When Si_As in AgSnO(AsO4) (C2/c) (in equilibrium with the phases into which the crystal would decompose) is calculated with r2SCAN with HSE06 band edges (remark: further charges may be stable), the formation energy with the Fermi level at midgap is 1.14 eV.
We ran r2SCAN on the (10-14) surface of ScTiN2 (R-3m) (ending in ScTiN2 over ScTiN2) and found that its outward relaxation of surface N atoms relative to the slab center is 0.00 Å, its outward relaxation of surface Ti atoms relative to the slab center is -0.17 Å and its outward relaxation of surface Sc atoms relative to the slab center is -0.01 Å.